Simulation summary

Within DFT-PBEsol, Mg2Al3GaGe2N8 [Cm] is found to have a volume of 11 Å³ per atom.
Within PET-OMat-S (machine-learned potential), monoclinic TiHfU₂Cs₂Te₁₀ [P2/m] is found to have a volume of 36 Å³ per atom.
monoclinic Al₈Ga₂P₄Sb₅As [C2] was studied in DFT-r2SCAN, where its volume equals 25 Å³ per atom.
monoclinic In₂CoTe₄ [C2] was studied in DFT-PBEsol, where its volume equals 31 Å³ per atom.
tetragonal BiMgCs [P4/nmm] was studied in DFT-r2SCAN, where its volume equals 39 Å³ per atom.
monoclinic Ta₃Zr₅C₄ [Cm] was studied in r2SCAN+SOC, where its volume equals 16 Å³ per atom.
rhombohedral Ga₂Mg₂Ca₂Sr [R3̄m] was studied in DFT-PBEsol, where its volume equals 28 Å³ per atom.
orthorhombic Ag₂Ni₃Ca [Cmmm] was studied in DFT-r2SCAN, where its volume equals 16 Å³ per atom.
Within DFT (LDA), tetragonal Pb₃Co₁₁Si₂ [P4/mmm] is found to have a volume of 12 Å³ per atom.
Within DFT-r2SCAN, PbCd2ZnSe4 [Cm] is found to have a volume of 29 Å³ per atom.
monoclinic SnZrHf₂S₈ [Pm] was studied in rev-vdW-DF2, where its volume equals 23 Å³ per atom.
cubic MgBa₃O [Pm3̄m] was studied in r2SCAN+D3(BJ), where its volume equals 34 Å³ per atom.